Calculated properties

## GeBi2Te4 (R-3m), platinum incorporated on the germanium sublattice, 1 in 4
ωB97X results
net magnetic moment of the simulation cell (spin only): 1.997 μ_B
largest single-site spin moment (m_max): 0.854 μ_B

## Ba2LaRuO6 (P-1), zirconium incorporated on the lanthanum sublattice, 1 in 4
PBEsol results
remark: not the ground state
net magnetic moment of the simulation cell (spin only): 11 μ_B
largest single-site spin moment (m_max): 1.575 μ_B